DFT results

Within r²SCAN, the (001) surface of NbP (I41md) is found to have a surface energy of 2.40 J/m2.
CaCd7O8 (P-6m2) was studied in HSE06, where its computed band gap equals 1.33 eV.
Within r²SCAN+rVV10, the dysprosium indium selenide Dy3InSe2 (P-3m1, no. 164) (remark: 4f moments left out) is found to have a net moment of 0.00 μB/atom.
the gold indium selenide AuIn5Se8 (P-42m, no. 111) was studied in r²SCAN+rVV10, where its energy of formation equals -0.58 eV/atom.
LiInSi2O6 (C2/c, no. 15) was studied in the study of doping limits (r²SCAN, against HSE06's band edges), where its n-type doping limit below the conduction-band bottom equals 0.87 eV, its p-type doping limit above the valence-band top equals 1.92 eV and its lower doping limit equals 0.87 eV.
Within r²SCAN, the protactinium manganese silicide PaMnSi2 (Cmcm, no. 63) is found to have a largest atomic moment of 2.88 μB, a magnetisation of 0.00 T, a size of the spin polarisation at Fermi level of 0.00 % and a lead of parallel spins over the best other order of -30 meV per magnetic atom.
Ag4In3Sb(SeO4)8 (C2/m, no. 12) was studied in r²SCANh, where its energy of formation equals -0.84 eV/atom.
the zirconium titanium arsenide ZrTiAs (I4/mmm, no. 139) was studied in r²SCAN+rVV10, where its volume equals 17.6 Å³/atom.
Within r²SCAN, the gold scandium oxide AuScO2 (R-3m, no. 166) is found to have a shear modulus of 44 GPa and a Young's modulus of 121 GPa.
Within PBEsol, ZrNiGa (P-62m) is found to have a shear modulus of 82 GPa and a Young's modulus of 208 GPa.
Within r²SCAN, RbPbAsO4 (Pnma, no. 62) is found to have a shear modulus of 16 GPa and a Young's modulus of 41 GPa.
a (001)-oriented Ag2In2TeSe3 surface (C2, no. 5) was studied in r²SCAN+rVV10, where its surface energy equals 0.43 J/m2.